Computed values

Compound, Symmetry, Theory, ε∞ (r2SCAN)
AlSi₄C₄N, "R3m, rhombohedral", r2SCAN meta-GGA, 6.04
tetragonal SrZrO3, I4/mcm, r2SCAN meta-GGA, 4.25
CsNaRe2O8, P-3m1, r2SCAN meta-GGA, 2.29
BeIn2S4, Fd-3m, r2SCAN meta-GGA, 6.42
elpasolite YNaCs₂F₆, -, r2SCAN meta-GGA, 2.24
Mg₂Cu₂Se₂S, "R3m, rhombohedral", r2SCAN meta-GGA, 7.26
LaOBr, P4/nmm, r2SCAN meta-GGA, 4.30
Lu2TeO6, P21212, r2SCAN meta-GGA, 3.72